First-principles data

Formula; Space group; Method; Result
Ba2LaReO6; No. 225; DFT (r2SCAN); "sizes of spin moments (with spin-orbit coupling, Re) 0.87 μB; net spin moment (with spin-orbit coupling) 1.94 μB per formula unit"
La2RhIr3Sb4; No. 115; DFT (r2SCAN); "states at the Fermi level per eV per atom of its element (La 5d) 0.75; states at the Fermi level per eV per atom of its element (La 4f) 0.12; states at the Fermi level per eV per atom of its element (Rh 4d) 0.60; states at the Fermi level per eV per atom of its element (Ir 5d) 0.47; states at the Fermi level per eV per atom of its element (Sb 5s) 0.051; states at the Fermi level per eV per atom of its element (Sb 5p) 0.30"
Zr2Pd9Ag; No. 123; DFT (r2SCAN); states at the Fermi level 0.36 per eV per atom
PtSnTe4; No. 10; r2SCAN+rVV10; "mean Bader basin volume (Pt) 21.1 Å³; mean Bader basin volume (Sn) 21.1 Å³; mean Bader basin volume (Te) 31.9 Å³"
K4YPu3O12; No. 2; r2SCAN+U; "mean Bader charge (K) 0.85 e; mean Bader charge (Y) 2.26 e; mean Bader charge (Pu) 2.66 e; mean Bader charge (O) -1.14 e"
CsAm2Cl8; No. 12; r2SCAN+rVV10; site moments (Am) 5.59 μB
Ga3Bi; No. 194; DFT (r2SCAN); "nearest neighbours (Ga–Ga) 2.75 Å; nearest neighbours (Ga–Bi) 3.05 Å"
GdNi5; No. 191; DFT (r2SCAN); states at the Fermi level 0.71 per eV per atom